With r²SCAN+rVV10, we obtain for the band of the symmetric As-H stretch of AsH2 bonded to Ge (one mode per cell) at the reacting site after the step AsH3(g) → AsH2* + H* (at the two atoms of one dimer (bare Ge and bare Ge)) on bare Ge(001) slab with the (2×1) reconstruction (2.6 nm² surface cell) (remark: the product may have lower forms) an avg. bond length (stretching bonds) of 1.526 Å and a Cartesian harmonic force constant k coupling the two atoms along their bond of 16.4 eV/Å².

Calculations on the reaction Ir(MeCp)(cod)* → Ir(cod)* + (MeCp)* on Ir(211) precovered with 7.7 NH per nm² (1.82 nm² cell, cod: 1,5-cyclooctadiene) with harmonic transition-state theory on RPBE//rev-vdW-DF2 (remark: may be too fast, as any rise to the separated fragments isn't counted; the reactant is unbound in this method, so this means little) yield a 200 °C forward rate constant, log10(k/s⁻¹) of -28.0, a 300 °C forward rate constant, log10(k/s⁻¹) of -21.5 and a 400 °C forward rate constant, log10(k/s⁻¹) of -16.9.

Calculations on the aqueous cleavage of the Ge-O bond of Ge(GeH3)3-OH (a cluster model of germanium) by HF2⁻ (3 further explicit waters, etchant at 1 mol/L, associative path) with ωB97M-V/C-PCM//B3LYP-D4 (remark: this method missed its lab check) yield a ΔG of the first intermediate (adduct) vs. separated reactants at 25 °C of 37.7 kJ/mol and a ΔG(separated reactants → adduct Int2) at 25 °C of 25.3 kJ/mol.

Calculations on one H2O molecule in borosilicate glass with an atomic ratio B:Si = 4:15 (modeled as Si$_{30}$B$_{8}$O$_{72}$) (transition state with closest guest–host pair H···O at 1.78 Å, in one cell's bottleneck centred 2.09 Å from the nearest atom of the glass without the guest) with r²SCAN+rVV10 (remark: the glass is a bond-switching model; what the saddle joins is unconfirmed; the barrier is only a lower bound for its path; a lower path may be missing) yield a harmonic vibrational frequency of the guest's 7th highest mode with the glass atoms frozen of 340 cm⁻¹ and a harmonic vibrational frequency of the guest's 8th highest mode with the glass atoms frozen of 320 cm⁻¹.

With optB88-vdW//rev-vdW-DF2, we obtain for the reaction Al(acac)(CH3)* → Al(acac)* + CH3* on Al/Cu-terminated η2-CuAl(001) (axes b < c < a) (acac: acetylacetonate) (remark: the same calculation in rev-vdW-DF2 missed its lab check; the barrier may be too low, as DFT didn't follow the whole path; a much lower path may exist) an activation energy (E$_{a}$) relative to the adsorbed reactant state of 1.83 eV.

Calculations on one Cl2 molecule in organosilicate glass (SiCOH) with one methyl group to each Si (modelled as Si22C22O33H66) (at one cell's lowest site, centred 1.9 Å from the nearest atom of the undisturbed glass, closest contact Cl to H 2.66 Å) with r²SCAN+rVV10 (remark: not checked against measurements; the glass is a bond-switching model; for the intact gas, which may also react with the glass) yield a solution energy E$_{sol}$ (gas-phase reference, negative = bound) of -0.37 eV and a zero-point energy (ZPE) contribution to the energy of solution of 0.03 eV.

Calculations on a Cl atom (in BCl2; bonded to B, and to W of the surface) of the adsorbed product of the step BCl3 → BCl2* + Cl* on clean W(110) surface (at a coverage of 0.88/nm²) with r²SCAN ΔSCF on r²SCAN+rVV10 geometries (remark: not checked against measurements; the product may have lower forms) yield a ΔBE(Cl 2p3/2) vs. Cl bonded to B in BCl$_{3}$(g) (adsorbate-free surface work function Φ added) of -2.76 eV, a Cl 2p3/2 BE shift, initial-state part (adsorbate-free surface WF added, reference: Cl bonded to B in gas-phase BCl$_{3}$) of 0.35 eV and an electronic relaxation part of the work-function-corrected chlorine 2p3/2 XPS shift vs. Cl attached to B in BCl$_{3}$ vapour (Φ of the adsorbate-free surface added) of -3.11 eV.

With DFT-LDA, we obtain for Sc,V-codoped polar orthorhombic HfO$_{2}$ (Pca2₁) with 3.12% Sc and 3.12% V on the cation sites (no applied stress, one quasirandom Hf$_{30}$ScVO$_{64}$ supercell, single-domain homogeneous reversal, Pbcm-mediated, O crossing from one side of the cation planes to the other) (remark: the same calculation in r2SCAN+rVV10 missed its lab check; real films switch at far lower fields) an intrinsic coercive field for forward switching, from the steepest slope of the energy path of 17.0 MV/cm and an E$_{c}$ (intrinsic, max. path slope, backward) of 17.2 MV/cm.

With PBEsol on HSE06 geometries, we obtain for Si on Y's site next to Si on Y's site in cubic Y2O3 (Ia-3) (charge +1, spin 1/2, on the Y site with 6 O at a mean 2.28 Å and the Y site with 6 O at a mean 2.28 Å, about C1 symmetry, nucleus: O with 4 Y at 2.22 to 2.39 Å, 2.39 Å from the atom with the most spin) (remark: this charge is never the stable one) a ¹⁷O isotropic hyperfine coupling constant of -15.4 MHz, an anisotropic part b of the ¹⁷O hyperfine interaction (A∥ = a$_{iso}$ + 2b) of -2.81 MHz, a C$_{Q}$(¹⁷O) of -1.05 MHz and a Voronoi spin population of the atom of 0.054 electrons.

Calculations on gaseous IrI(CO)2 (name: dicarbonyliodoiridium) with binary-encounter-Bethe (BEB) theory on Hartree-Fock orbitals with an ωB97M-V threshold (remark: not checked against measurements) yield a 10 eV total electron ionisation (EI) cross-section of 0.188 Å² and a 12 eV total electron ionisation (EI) cross-section of 1.22 Å².

Calculations on RhH(PF$_{3}$)$_{4}$* → RhH(PF$_{3}$)$_{3}$* + PF$_{3}$* on Rh(111) precovered with 7.6 H atoms/nm² (supercell area of 1.57 nm²) with r²SCAN+rVV10//rev-vdW-DF2 (remark: the same calculation in rev-vdW-DF2 missed its lab check on clean surfaces' barriers; the slab's lower magnetic state isn't used; it binds differently on the clean surface; the clean surface's value is doubtful) yield a change in transition-state energy from the clean surface, with both energies relative to the gas of -0.29 eV.

With PBEsol on r²SCAN geometries, we obtain for substitutional Ca on the Al site in intermetallic Ru$_{2}$Al$_{3}$ (I4/mmm, No. 139) (lowest-energy inequivalent site) (remark: not checked against measurements) a defect formation energy of dissolved Ca, chemical potentials fixed by bulk Ca and bulk Al of 2.84 eV.

With HSE06-D3(BJ) on r²SCAN+rVV10 geometries, we obtain for atomic neon (one atom) on free-standing pristine ML 1H-MoTe$_{2}$ (bound by physisorption) a calculated Γ-point energy gap E$_{g}$ in a supercell with 63 sheet atoms of 1.52 eV.

With rev-vdW-DF2, we obtain for H* on Si-terminated NbSi$_{2}$(10$\bar{1}$2) with N preadsorbed at a coverage of 5.9 nm⁻² (supercell area of 1.53 nm²) (remark: the surface itself rearranges; the layer has a lower arrangement that the search missed) a nearest surface Si distance from adsorbate H of 1.55 Å.

With DD-RSH-CAM, we obtain for substitutional Ag on the Al site in ordered Sc$_{0.125}$Al$_{0.875}$N (Cm, No. 8) (ordered alloy, Wyckoff position 2a, coordinated by 4 N at an average distance of 1.91 Å) a zero-phonon line (ZPL) for electron capture at q = -1 of 3.31 eV, a relaxation energy E$_{rel}$ (electron capture, initial charge -1) of 0.57 eV, a ⟨ħω⟩ (e⁻ capture, initial q = -1) of 79 meV, a lower bound on the Huang–Rhys factor S for electron capture in charge state -1 of 7.2, a classical nonradiative multiphonon (NMP) barrier for electron capture in charge state -1 of 3.28 eV and a peak photon energy emitted if electron capture by the -1 charge state is radiative of 2.74 eV.

Calculations on In migration by the vacancy mechanism in VN (P-6m2) (on V's site, paired with a vacancy of V, rich limits set by the pure elements or spontaneous vacancies, ignoring other compounds) with optB86b-vdW on r²SCAN geometries (remark: the same calculation in r2SCAN missed its lab check; a structure wasn't relaxed in its final electronic state; diffusion in real samples may be far faster) yield a diffusion activation energy at the equilibrium vacancy concentration under V-rich conditions of 6.63 eV and a diffusion activation energy at the equilibrium vacancy concentration under N-rich conditions of 3.90 eV.

With r²SCAN+rVV10, we obtain for the band of the Si-N stretch of NH2 bonded to Si (mixed with the bend of NH bonded to two Si; motion of the slab's own bonds; one mode per cell) at the reacting site after the step N-H* + SiMe2(NMe2)2 → N-SiMe2(NMe2)* + HNMe2 on β-Si$_{3}$N$_{4}$(0001) surface terminated with 6.0 NH$_{2}$ and 6.0 NH per nm² (1.5 nm² surface cell) (remark: the product may have lower forms) a band composition (share of the assigned motion) of 41 %.

With r²SCAN ΔSCF on r²SCAN+rVV10 geometries, we obtain for a C atom (bonded to 3 F and C) of intact adsorbed CF3COOH on clean anatase-TiO$_{2}$(101) slab (at a coverage of 0.86/nm²) (remark: its lab check passed, but had no case like this) a binding energy E$_{b}$ of the carbon 1s level with respect to the vacuum level of the surface without adsorbates (calibrated to one measured line) of 298.06 eV.

Calculations on a Li–B defect pair (Li$_\text{Mg}$–B$_\text{Mg}$) in rocksalt MgO (charge 0, atom: Li with 6 O at 2.00 to 2.24 Å and 1 B at 2.43 Å, part of the defect) with DFT (r2SCAN) yield a QTAIM atomic charge of Li in the ground state of 0.86 e.

With DFT (r2SCAN), we obtain for an In atom (bonded to 5 O and 1 H; to 6 O without the defect; 2.12 Å from the defect) at an O vacancy holding one H (charge -1; as H on metal; the missing O was bonded to 1 In and 3 Zn; nearest metals Zn at 2.0 Å, Zn at 2.2 Å, In at 2.2 Å, Zn at 2.4 Å and Zn at 3.2 Å) in amorphous In-Ga-Zn-O (In:Ga:Zn = 2:1:3) (remark: not checked against measurements; a learned potential made the glass; it may ionize in a larger cell; metals trap two of the electrons, and in HSE06 such forms are almost never as stable as charge +1; without the cell's charged background, about 0.2 eV higher per unit of positive charge; with the core hole its sign may differ) an initial-state In 1s core-level shift (CLS) from the mean In binding energy in the defect-free film of 0.55 eV and an initial-state contribution to the In 1s binding energy shift, referenced to the same atom with no defect present of 0.47 eV.

Calculations on the band of the rock of NH2 bonded to Al (the higher in wavenumber of 2 such; one mode per cell) at the reacting site after the step N-H* + Hf(NMe2)4 → N-Hf(NMe2)3* + HNMe2 on AlN(10$\bar{1}$0) with NH$_{2}$ and H coadsorbed one per site on all first-layer Al and N atoms respectively (0.9 nm² surface cell) with r²SCAN+rVV10 (remark: not checked against measurements; noisy force constants; the product may have lower forms) yield an I$_{IR}$ per cell (E ⊥ surface) of 1.4 km/mol.

With r²SCAN+rVV10, we obtain for gallium sulfide (GaS) (P6$_{3}$/mmc, No. 194) (β-GaS type, [0001] tension, other stress components relaxed) (remark: the structure may change to another form before the highest stress) a lateral strain in the [2$\bar{1}$$\bar{1}$0] direction at 4.4% elongation of -0.2 %, a lateral strain in the [2$\bar{1}$$\bar{1}$0] direction at 5% elongation of -0.2 %, a lateral strain in the [2$\bar{1}$$\bar{1}$0] direction at 5.6% elongation of -0.2 %, a lateral strain in the [2$\bar{1}$$\bar{1}$0] direction at 6.2% elongation of -0.2 %, a lateral strain in the [2$\bar{1}$$\bar{1}$0] direction at 6.7% elongation of -0.2 % and a lateral strain in the [2$\bar{1}$$\bar{1}$0] direction at 7.5% elongation of -0.2 %.

With r²SCAN+rVV10//rev-vdW-DF2, we obtain for cyclo[CH$_{2}$CH$_{2}$CH$_{2}$CHCH](ads) → cyclo[CH$_{2}$CH$_{2}$CHCHCH](ads) + H(ads) on Ni/Si-terminated NiSi(010), axes ordered b < a < c (remark: the same calculation in rev-vdW-DF2 missed its lab check; the saddle has no imaginary mode on a rigid slab; the barrier may be too low, as DFT didn't follow the whole path) an activation energy (E$_{a}$) relative to the adsorbed reactant state of 1.21 eV and an E$_{a}$,app (from the gas-phase reactant) of -1.10 eV.

With LAK on r²SCAN geometries, we obtain for F-43m CdTe containing 4.5×10²⁰ cm⁻³ of Li_Cd defects (3.12% of Cd sites) (ordered doping with neutral centers, lattice parameters constrained to undoped r2SCAN+rVV10 values, excluding spin-orbit coupling) (remark: the same calculation in HSE06 missed its lab check) a calculated carrier-induced bandgap shift at matched hole density (undoped host, uniform neutralising background) of 0.007 eV, an upward shift of the absorption onset energy (pristine host, same hole density, uniform neutralising background) of 0.257 eV, an optical mass m$_{opt}$ with the acceptors replaced by host atoms and jellium at the same hole count of 0.622 m_e and an unscreened plasma energy of the undoped host at the same hole concentration with a jellium background of 1.00 eV.